Crystal	Space group	Method	Remark	Energy of mixing from BaSeP2O8 and BaSeAs2O8 in the C2/m structure [meV/atom]
BaSeAsPO8	Cm	DFT (PBEsol)	doubtful: the cell and its end members may not have kept one structure	2.634